{"compound": "magnesium molybdenum oxide Mg₃MoO₆", "space_group": "No. 146", "system": "neutral magnesium vacancy (site 3 of 3), 70-atom supercell, elemental reference states", "method": "OFR2", "remark": "doubtful: it includes the strain energy of another functional's geometry", "defect formation energy [eV]": 8.00}
{"compound": "NbCl2I2", "space_group": "Immm", "system": "neutral I vacancy (site 2 of 2), 40-atom cell, from the pure elements", "method": "HSE06+D3(BJ)", "remark": "doubtful: it includes the strain energy of another functional's geometry", "defect formation energy [eV]": 2.66}
{"compound": "zinc bismuth fluoride ZnBi₂F₁₂", "system": "neutral fluorine vacancy (site 3 of 6) in a sheet, 30-atom supercell, elemental reference states", "method": "BEEF-vdW", "remark": "doubtful: it includes the strain energy of another functional's geometry", "defect formation energy [eV]": 1.62}
{"compound": "TiMo5Pt2", "space_group": "P-4m2", "system": "neutral H interstitial, 32-atom cell, from the pure elements", "method": "DFT-HSE06", "remark": "doubtful: it includes the strain energy of another functional's geometry", "defect formation energy [eV]": -0.16}
{"compound": "scandium indium telluride ScInTe₂", "space_group": "No. 160", "system": "neutral tellurium vacancy (site 1 of 2), 28-atom supercell, elemental reference states", "method": "DFT (LDA)", "remark": "doubtful: it includes the strain energy of another functional's geometry", "defect formation energy [eV]": 3.01}
{"compound": "AuLaOS", "space_group": "No. 67", "system": "neutral gold interstitial, 32-atom supercell, elemental reference states", "method": "MACE-MPA-0 (machine-learned potential)", "defect formation energy [eV]": 2.59}
{"compound": "NiCo2Te4", "space_group": "I41/amd", "system": "neutral Co vacancy, 28-atom cell, from the pure elements", "method": "revTPSS", "remark": "doubtful: it includes the strain energy of another functional's geometry", "defect formation energy [eV]": 1.30}
{"compound": "Zr-Pd-Au compound ZrPd₁₄Au", "space_group": "No. 123", "system": "neutral palladium vacancy (site 5 of 5), 32-atom supercell, elemental reference states", "method": "DFT-HSE06", "remark": "doubtful: it includes the strain energy of another functional's geometry", "defect formation energy [eV]": 1.40}